DFT results

an adlayer of atomic C on Al/Cu-terminated η2-CuAl(001) (axes b < c < a), 1.23 nm² cell by RPBE//rev-vdW-DF2 (remark: not checked against measurements) => average formation energy per adsorbed species at 0.8 per square nanometre, relative to CH4 and H2 in the gas phase 2.64 eV